r2SCAN meta-GGA predicts that a Zn atom (bonded to 4 O at 1.93 to 2.01 Å) in amorphous multicomponent oxide with In, Ga and Zn cations in a mole ratio of 4:2:3 (quenched structure 1, no defects) (remark: such values missed their lab check; a learned potential made the glass; the sign means little, as η is near 1) has a quadrupole coupling C_Q of ⁶⁷Zn of 13.7 MHz and a field-gradient asymmetry η of 0.95.

r2SCAN+rVV10 predicts that monoclinic HfO2, space group P21/c, with Ce substituted on 12.5% of the cation sublattice (epitaxially strained to the (111) plane of the polar phase at 0% biaxial strain, in its own lowest-energy orientation, single Hf28Ce4O64 SQS) (remark: the monoclinic phase is strongly distorted) has a volume per cation site of 35.64 Å³ and a mean in-plane stress (positive if tensile) of 2.4 GPa.

RPBE//rev-vdW-DF2 gives the surface reaction CH2C(C)CH2O(ads) + O(ads) → CH2C(C)CHO(ads) + OH(ads) on Ru(10-15) an activation barrier from the separately adsorbed reactants of 1.75 eV.

HSE06 hybrid DFT gives v_{Si} in tetragonal hafnium silicate (space group I41/amd, #141) (charge 0, spin 1, about C1 symmetry, nucleus: Si with 4 O at 1.62 to 1.64 Å, 3.08 Å from the atom with the most spin) (remark: a lower, rearranged state exists; the state is in doubt; the isotropic part lacks core polarization) an isotropic ²⁹Si hyperfine coupling a of 0.41 MHz and an axial ²⁹Si hyperfine coupling b (A∥ = a + 2b) of -0.41 MHz.

r2SCAN meta-GGA gives polar Pca2₁ Hf0.5Zr0.5O2 containing Er on 6.25% of cation sites together with compensating O-site vacancies on 1.56% of O sites (cell and ions relaxed to zero stress, single Hf15Zr15Er2O63 SQS cell) a mean static permittivity (at fixed strain) of 23.5, a static permittivity along the long axis a (at fixed strain) of 20.3, a static permittivity along b (at fixed strain) of 24.9 and a static permittivity along the polar axis c (at fixed strain) of 25.2.

scalar-relativistic PBE0 gives a single gas-phase pair of neutral Ba and Os atoms (most stable electronic state found, E = 0 for the dissociated atoms) (remark: not checked against measurements) an interaction energy (0.9 Å apart) of 519.7 eV, an interaction energy (1 Å apart) of 324.9 eV and an interaction energy (1.1 Å apart) of 203.2 eV.

r2SCAN+rVV10 predicts that the etch step (*O)3SiF + HCl(g) → (*O)2SiClF + *OH (HCl breaking the Si-O back bond) on a-SiO2 with a free-OH surface coverage of 1.4 groups/nm² (Si site with initial bond lengths Si-F 1.58 Å and Si-O 1.62, 1.64, 1.66 Å, breaking the 1.66 Å bond, 1.45 nm² cell) (remark: one patch of a glass that a learned potential made; one site of one small amorphous model; the surface is metastable, as it has a lower form; charges from the smooth valence density) has a Bader charge of the reacting Si atom at the transition state of 3.20 e, a Bader charge of the reacting O atom at the transition state of -1.53 e, a Bader charge of the reacting Cl atom at the transition state of -0.69 e and a Bader charge of the reacting H atom at the transition state of 0.64 e.

r2SCAN ΔSCF on HSE06 geometries predicts that a Si atom (bonded to 3 O at 1.62 to 1.64 Å and 1 Si at 2.36 Å; 1.3 Å from the defect's centre; 2.3 Å into the amorphous SiO2 from the SiO2/HfO2 interface nearest the channel's upper face) at an O vacancy (charge 0; 1.6 Å into the amorphous SiO2 from the SiO2/HfO2 interface nearest the channel's upper face) in a stack of HfO2/SiO2 on Si(110) (remark: atoms' shifts narrowly missed their lab check; one small model of the interface; the frozen core made Si's shifts 12% too large in test molecules; includes this model's interface dipole) has a core-level Si 2p binding-energy shift (relative to the mean line inside the Si without the defect) of 3.21 eV.

r2SCAN+rVV10//rev-vdW-DF2 predicts that the reaction SiBrCl* → SiBr* + Cl* on Si-terminated C49-TiSi2(021) (axes a < c < b) (remark: the same calculation in rev-vdW-DF2 missed its lab check) has an activation barrier from the adsorbed reactant of 0.59 eV.

HSE06 (partly with r2SCAN force constants) + T-matrix and Boltzmann transport gives P on O's site in alpha-Al2O3 (space group R-3c) (charge +5, P relaxed off the site, like an interstitial beside a vacancy, no free-carrier scattering, 1e20 defects/cm³, 300 K, relaxation-time approximation) (remark: the same calculation in r2SCAN missed its lab check on dopants that give free carriers; the defect's scattering is probably a little low) a phonon frequency (below which 50% of the heat is carried) of 3.4 THz and a phonon mean free path (below which 50% of the heat is carried) of 47 nm.

B3LYP-D4/C-PCM with no outer waters gives [Pt(C3H4N2)(OH)(H2O)2]⁺(aq) (square planar, singlet, ligand bound by 1 ring N, protonated at ring N; ligand, in any protonation state: pyrazole) a bond length from Pt to the ligand's ring N of 1.988 Å, a bond length from Pt to hydroxide of 1.987 Å, a shortest bond length from Pt to water of 2.087 Å and a longest bond length from Pt to water of 2.108 Å.

ωB97M-V/SMD//B3LYP-D4 with no outer waters predicts that [Cu(CH3S)(H2O)2]⁰(aq) (distorted T-shaped, singlet, ligand bound by 1 thiol S; ligand, in any protonation state: methanethiolate) has an intrinsic atomic orbital charge on Cu of 0.62 e, an intrinsic atomic orbital charge on the methanethiolate ligand of -0.73 e, a mean intrinsic atomic orbital charge per water ligand of 0.06 e and an intrinsic atomic orbital charge on the most positive H of 0.437 e.

r2SCAN+rVV10 on rescaled rev-vdW-DF2 geometries predicts that one Sb-for-Si substitution 4.5 Å deep in IrSi(011) with Si termination (cell edges b₀ < a₀ < c₀) (remark: the same calculation in rev-vdW-DF2 missed its lab check on pure metals; a whole plane shifted sideways, so it may depend on the slab's size) has a substitution energy (Sb taken from gaseous SbH3 minus 3/2 H2, Si returned to solid Si) of 0.05 eV.

RPBE on r2SCAN+rVV10 geometries gives isolated W atom on a suspended pristine 1H-WS2 monolayer (remark: the same calculation in r2SCAN+rVV10 missed its lab check; a lower state that displaces an atom of the sheet isn't counted) a binding energy (at its deepest site, against the free atom, positive if bound) of 1.12 eV.

r2SCAN on HSE06 geometries gives Mn on Si's site in beta-Si3N4 (space group P63/m) (charge -1, spin 2, about Cs symmetry) a net spin on all the Mn atoms of 3.56 electrons, a net spin on all the N atoms of 0.32 electrons and a net spin on all the Si atoms of 0.13 electrons.

r2SCAN meta-GGA predicts that an O atom (bonded to 2 In and 2 Zn; 2.82 Å from the defect) at an O vacancy (charge 0; the missing O was bonded to 1 In, 1 Ga and 2 Zn; nearest metals In at 1.7 Å, Zn at 1.9 Å, Zn at 2.1 Å, Ga at 2.6 Å and In at 3.3 Å) in am-InGaZnO4 (remark: such values missed their lab check; a learned potential made the glass) has a quadrupole coupling C_Q of ¹⁷O of 3.76 MHz and a field-gradient asymmetry η of 0.19.